Q: What does MS0 give for the (101) surface of NiSe in P42/mnm (9.3 Å film)?
A: The workfunction is 5.2 eV.

Task: estimate the AM05 result for a Zr_Hf center in ordered Hf0.5Ti1.5SiC3 in P3m1 (site fraction 1/4).
Answer: calculated largest energy gap near the Fermi level 0.796 eV and calculated energy gap between occupied and unoccupied states 0.796 eV

Q: What does HISS give for a neutral Ga-on-Y antisite (6-fold site) in Y4GaN3 in P63/mmc (48-atom cell)?
A: The near-Fermi-level density of states (DOS, window half-width ≈ 0.4 eV) is 0.191 states/eV per atom.

Task: estimate the r2SCAN+rVV10 result for Ge2O3 in R-3.
Answer: electron band mass 1.15 mₑ

Task: estimate the MACE-MPA-0 (machine-learned potential) result for a Ni_Si center (next to 2 Si and 6 Zr) in Si2Zr in C2/c (site fraction 1/20).
Answer: ΔE_sub 0.3 eV

Q: What does optPBE-vdW give for a Zn_In center in In3Mg3Rh in P63/mmc (site fraction 1/12)?
A: The ΔE_sub is 0.2 eV.

Q: What does DFT-r2SCAN give for Cu3Ni2Pt2Ru in I4mm (remark: doubtful)?
A: The maximum zone-centre vibrational frequency of the computational cell is 249.1 cm⁻¹ and the enthalpy of mixing ΔH_mix from the P4mm end members PtNiCu2 and PtNiRu2 is 109.4 meV per atom.

Q: What does rVV10 give for ordered W0.6Mo0.4S1.4Se0.6 in Cm?
A: The harmonic mean of the directional hole effective masses is 0.758 mₑ, the arithmetic mean of the Voigt and Reuss shear moduli is 34.69 GPa, the Hill Young's modulus EH is 86.12 GPa and the Poisson's ratio νH in the Hill approximation is 0.241.